crystal; system; theory; remark; frozen-atom removal energy (to take neutral F far away with every atom frozen) [eV]
Si(100)-(2×1):Cl surface (one Cl per dimer atom) after substitution of F for Cl at 5.1 sites/nm²; recoil ejection of F from the surface, fluorine at a depth of 0.42 Å from the slab's highest atom, attached through 1 F–Si bond, recoiling perpendicularly outward, 0 K, 1.18 nm² cell; r2SCAN+rVV10 on r2SCAN geometries; the same calculation in r2SCAN missed its lab check on differences between elements' cohesive energies; 5.76